1. reaction HI* → H* + I* on Mo(110) precovered with 2.3 acac per nm², 1.75 nm² cell, acac: acetylacetonate: optB88-vdW//rev-vdW-DF2 (remark: the same calculation in rev-vdW-DF2 missed its lab check on clean surfaces' barriers; the layer rearranges into a higher form than its reference, and a lower one may exist; the layer has a lower arrangement that the search missed; the saddle is mainly another motion than the bond's breaking) activation energy of the reverse reaction from the separately adsorbed products 3.16 eV